First-principles data

| Compound | Functional | Remark | Result |
|---|---|---|---|
| non-crystalline Ge0.44Si0.23Te0.2Se0.13 | r2SCAN+rVV10 | a learned potential made the glass | gravimetric density 4.673 g/cc; Young modulus 51.6 GPa; average coordination number Z 3.36; average bond length 2.489 angstrom; E_form 0.0567 eV per atom |
| non-crystalline silicon oxynitride (SiO0.898N0.735) | r2SCAN+rVV10 | a learned potential made the glass | gravimetric density 2.636 g/cc; Young modulus 146 GPa; average cation coordination number 3.99; average bond length 1.689 angstrom; E_form -1.97 eV per atom |
| amorphous Sb29Ge21Ag20Te30 | r2SCAN+rVV10 | a learned potential made the glass | gravimetric density 6.428 g/cc; Young modulus 35.7 GPa; average coordination number Z 4.13; average bond length 2.801 angstrom; E_form 0.0725 eV per atom |
| non-crystalline Si0.58La0.26Al0.16O1.79 | a learned potential | - | specific mass 3.482 g/cc; total atomic number density 68.58 atoms/nm³; average cation coordination number 4.799 |
| non-crystalline Hf0.69Si0.12Al0.11Nb0.08O1.98 | r2SCAN+rVV10 | a learned potential made the glass | gravimetric density 7.575 g/cc; Young modulus 136 GPa; average cation coordination number 5.92; average bond length 2.036 angstrom; E_form -3.49 eV per atom |
| non-crystalline Sn0.45Zn0.26W0.18Ga0.11O1.86 | r2SCAN+rVV10 | a learned potential made the glass | gravimetric density 6.433 g/cc; Young modulus 99.9 GPa; average cation coordination number 5.31; average bond length 2.001 angstrom; E_form -1.86 eV per atom |
| non-crystalline Ta0.73Hf0.27O2.37 | r2SCAN+rVV10 | a learned potential made the glass | gravimetric density 8.050 g/cc; Young modulus 108 GPa; average cation coordination number 5.91; average bond length 2.006 angstrom; E_form -3.19 eV per atom |
| non-crystalline Ge0.45Te0.39Se0.16 | r2SCAN+rVV10 | a learned potential made the glass | gravimetric density 5.275 g/cc; Young modulus 27.3 GPa; average coordination number Z 2.90; average bond length 2.630 angstrom; E_form -0.00343 eV per atom |
| amorphous Sn45Zn26In18Ga11 oxide | r2SCAN+rVV10 | a learned potential made the glass | gravimetric density 6.333 g/cc; Young modulus 117 GPa; average cation coordination number 5.36; average bond length 2.056 angstrom; E_form -1.76 eV per atom |
| non-crystalline Hf0.59Nb0.2Si0.11Al0.1O2.05 | r2SCAN+rVV10 | a learned potential made the glass | gravimetric density 6.912 g/cc; Young modulus 117 GPa; average cation coordination number 5.71; average bond length 2.011 angstrom; E_form -3.38 eV per atom |
| non-crystalline La0.51Ta0.28Ti0.21O1.89 | r2SCAN+rVV10 | a learned potential made the glass | gravimetric density 6.427 g/cc; Young modulus 86.4 GPa; average cation coordination number 6.45; average bond length 2.279 angstrom; E_form -3.52 eV per atom |
| non-crystalline ZnSnOx (Zn:Sn = 55:45) | r2SCAN+rVV10 | a learned potential made the glass | gravimetric density 6.230 g/cc; Young modulus 110 GPa; average cation coordination number 5.08; average bond length 2.041 angstrom; E_form -1.68 eV per atom |
| non-crystalline Si0.62P0.2Zn0.18O1.92 | r2SCAN+rVV10 | a learned potential made the glass | gravimetric density 2.667 g/cc; Young modulus 59.0 GPa; average cation coordination number 4.01; average bond length 1.668 angstrom; E_form -2.64 eV per atom |
| amorphous Si60B40 oxide | r2SCAN+rVV10 | a learned potential made the glass | gravimetric density 2.104 g/cc; Young modulus 44.2 GPa; average cation coordination number 3.60; average bond length 1.536 angstrom; E_form -2.80 eV per atom |
| amorphous Fe71B19P10 | r2SCAN | a learned potential made the glass | gravimetric density 7.026 g/cc; average coordination number Z 11.8; average bond length 2.460 angstrom; E_form -0.0672 eV per atom |
| non-crystalline Sb0.49S0.41Se0.1 | r2SCAN+rVV10 | a learned potential made the glass | gravimetric density 4.645 g/cc; Young modulus 21.6 GPa; average coordination number Z 2.59; average bond length 2.599 angstrom; E_form -0.144 eV per atom |
| non-crystalline Hf0.35Lu0.29Al0.2Si0.16O1.75 | r2SCAN+rVV10 | a learned potential made the glass | gravimetric density 7.153 g/cc; Young modulus 128 GPa; average cation coordination number 5.59; average bond length 2.051 angstrom; E_form -3.52 eV per atom |
| a-Co0.76Ni0.14Hf0.1 | r2SCAN | a learned potential made the glass | gravimetric density 9.923 g/cc; average coordination number Z 12.4; average bond length 2.555 angstrom; E_form 0.00738 eV per atom |
| non-crystalline Mg0.39Hf0.38Al0.23O1.5 | r2SCAN+rVV10 | a learned potential made the glass | gravimetric density 6.126 g/cc; Young modulus 138 GPa; average cation coordination number 5.31; average bond length 2.014 angstrom; E_form -3.34 eV per atom |
| amorphous Al61Sc39 oxide | r2SCAN+rVV10 | a learned potential made the glass | gravimetric density 3.438 g/cc; Young modulus 142 GPa; average cation coordination number 5.10; average bond length 1.946 angstrom; E_form -3.45 eV per atom |
| amorphous silicon aluminum barium oxynitride (Al/(Si+Al+Ba) = 0.38, Ba/(Si+Al+Ba) = 0.17, N/(N+O) = 0.24) | r2SCAN+rVV10 | a learned potential made the glass | gravimetric density 3.416 g/cc; Young modulus 96.5 GPa; average cation coordination number 4.72; average bond length 2.062 angstrom; E_form -2.65 eV per atom |
| non-crystalline Se0.78Te0.15Ge0.07 | r2SCAN+rVV10 | a learned potential made the glass | gravimetric density 4.513 g/cc; Young modulus 14.5 GPa; average coordination number Z 2.17; average bond length 2.440 angstrom; E_form 0.0327 eV per atom |
| non-crystalline Al0.59Ti0.32La0.09O1.66 | r2SCAN+rVV10 | a learned potential made the glass | gravimetric density 3.837 g/cc; Young modulus 127 GPa; average cation coordination number 5.19; average bond length 1.958 angstrom; E_form -3.31 eV per atom |
| non-crystalline ZnInGaOx (Zn:In:Ga = 43:30:27) | r2SCAN+rVV10 | a learned potential made the glass | gravimetric density 6.001 g/cc; Young modulus 110 GPa; average cation coordination number 4.77; average bond length 2.027 angstrom; E_form -1.76 eV per atom |